{"formula": "Ir2Ga3", "sg": "P-3m1", "xc": "r2SCAN", "magnetic moment per atom [μ_B/atom]": 0.00}